First-principles data

B2 FeRh, (110)-oriented surface, 4.2-Å-thick slab by PW91 → density of states within about 0.2 eV of the Fermi level 0.836 states/eV per atom, spin polarisation near the Fermi level -44.10 %, largest spin moment on one atom 3.227 μB
TiO2-II (Pbcn), Nb(Ti) center, 25% Nb substitution by DFT-PBE → lattice constant a 4.645 Å, lattice constant b 5.613 Å, lattice constant c 5.010 Å, mean distance from the doped site to its 6 nearest neighbours 2.015 Å, change in volume per atom 3.678 %
HfTaNbC3 (P3m1), V(Ta)× center, supercell size: 24 atoms, reference: pure elements by DFT-PBE → defect formation energy 5.77 eV
ordered Si0.5Ge0.5 (P6_3mc), V(Ge)× center (site 2 of 2), supercell size: 32 atoms, chemical potential limit: Si-rich by RPBE (remark: doubtful: it includes the strain energy of another functional's geometry) → defect formation energy 1.96 eV
YGaAlN3 (P2_1) by DFT-PBEsol → bulk modulus 166 GPa
Li2ZrF6 (P-31m), neutral Cu interstitial, 27-atom cell, from the pure elements by DFT-PBE (remark: doubtful: it includes the strain energy of another functional's geometry) → defect formation energy 5.32 eV
ordered Sn0.5Ge0.5O2 (I4_1md), (110)-oriented surface, 7.0-Å-thick slab by rigid-ion Morse (force field) → surface energy 1.96 J/m²
CdSbS2Br (C2/m), (010)-oriented surface, 3.9-Å-thick slab by r2SCAN+D3(BJ) → electron affinity 3.63 eV
Cu2Al3 (P-3m1), (0001) surface, 5.1 Å film by EAM (force field) → surface energy 1.00 J/m²
Si3Ge2C3 (Fmm2), (110)-oriented surface, 9.5-Å-thick slab by vdW-DF-cx → ionization potential 4.73 eV
YAgTe2 (P-421m), (100) surface, 13.8 Å film by DFT-PBE (remark: doubtful: it includes the strain energy of another functional's geometry) → surface energy 0.37 J/m²
Pt2SSe2Te (P3m1), sheet, 2 layers by DFT (LDA) → density of states within about 0.2 eV of the Fermi level 0.264 states/eV per atom
BN (P-6m2), 2D form, 2-layer stack by HSE06@PBE (remark: doubtful) → electron affinity 0.96 eV [measured: BN (cubic, F-43m): electron affinity = -0.3 eV]
Mg2Pb (P-3m1), neutral Mg-on-Pb antisite, 27-atom cell, Mg-rich by DFT-PBEsol (remark: doubtful) → defect formation energy 0.08 eV
ordered K0.5Rb0.5SrCl3 (Cmmm) by DFT-r2SCAN → mean distance from K to its 8 nearest neighbours 3.604 Å
HfSSe (P3m1), 2D form, 1 ML by SevenNet-0+D3(BJ) (machine-learned potential) → cleavage energy 0.44 J/m²
ordered Mg0.5Zn0.5Te (R3m), (11-20)-oriented surface, 6.6-Å-thick slab by DFT-PBEsol → electron affinity 3.65 eV
ordered Ga0.75Al0.25P0.5As0.5 (Cm) by DFT-PBE → volume 22.2 Å³ per atom
ordered SnS0.5Se0.5 (Pmn2_1), V(Se)× center, 32-atom supercell by HSEsol → computed widest gap near the Fermi level 0.697 eV, computed gap between filled and empty levels 0.697 eV
AlN (F-43m), (110)-oriented surface, 6.2-Å-thick slab by HSE06@PBE → electron affinity 2.97 eV [measured: AlN (P63mc): electron affinity = 1.9 eV]
LaSO (Cmce), (110)-oriented surface, 10.7-Å-thick slab by HSE06+D3(BJ) → electron affinity 1.36 eV
Cd2ZnSSe2 (Cm), Cu substituting for Zn (next to 1 S and 3 Se), 16.7% Cu by PBEsol+D3 (remark: doubtful: the moment doesn't fit the electron count, so bands are partly filled on this k-mesh) → net spin moment of the cell 0.549 μB, largest spin moment on one atom 0.186 μB
Ga2AlPAs2 (I-4m2), (100) surface, 5.9 Å film by PBE+D3 → ionization potential 5.20 eV
CdAlGaTe4 (I-4) by MS2 → volume 32.2 Å³ per atom
Ti2NbVO8 (Immm) by DFT-PBEsol → density of states within about 0.4 eV of the Fermi level 0.357 states/eV per atom, spin polarisation near the Fermi level 76.83 %, largest spin moment on one atom 1.494 μB
L10 CoPt by DFT-PBE → energy of formation -0.09 eV per atom
MgCdSe2 (R3m), (11-20) surface, 6.5 Å film by DFT-r2SCAN → mean distance to the nearest neighbour 2.546 Å, distance between the film's outermost nuclei 4.652 Å, shortest distance between two atoms 2.504 Å
Ta3Ge2Si4 (C2), (001)-oriented surface, 6.7-Å-thick slab by DFT-PBE → work function 4.21 eV
ordered Hf0.25Zr0.5Ti0.25O2 (I-4) by MACE-MPA-0+D3(BJ) (machine-learned potential) → volume 11.2 Å³ per atom
ordered In0.25Al0.5Ga0.25As0.5Sb0.5 (Pm) by PET-OMAD-S (machine-learned potential) → bulk modulus 54 GPa
AuInSn (R-3m), (11-20)-oriented surface, 9.3-Å-thick slab by DFT-PBE → work function 4.10 eV
BaMgSi (P4/nmm), (100)-oriented surface, 9.2-Å-thick slab by DFT-r2SCAN → electron affinity 2.36 eV